According to r²SCAN, interstitial Na in IrSi [Pnma] (remark: not checked against measurements; it pushes an atom of Ir off its site) has a dissolution energy of Na, referenced to bulk Na of 3.15 eV.